Computed values

Calculations on GaScAl3N5 (space group P1) with HSE06 hybrid DFT yield a calculated bandgap of 4.5 eV.

Calculations on Pb4CdSTe4 (space group R-3m) (+1% uniaxial strain along [1-100]) with DFT-LDA yield a calculated bandgap of 0.3 eV.

Calculations on ScPtC2 (space group P4/nmm) with HSE06 hybrid DFT yield a calculated bandgap of 0.0 eV.

With TPSSh, we obtain for Ag2HgZrS2TeSe (space group P1) a calculated bandgap of 1.0 eV.

With vdW-DF2, we obtain for P2Te2S (space group R-3m) a calculated bandgap of 0.4 eV.

With HSE06 hybrid DFT, we obtain for Na4Cl3Br (space group Pm-3m) a calculated bandgap of 6.2 eV.

Calculations on Mg3Zn3S2Te3Se (space group Cm) (+2% uniaxial strain along [010]) with DFT-LDA yield a calculated bandgap of 1.6 eV.

With HISS, we obtain for Sn2SSeTe2 (space group P3m1) a calculated bandgap of 0.0 eV.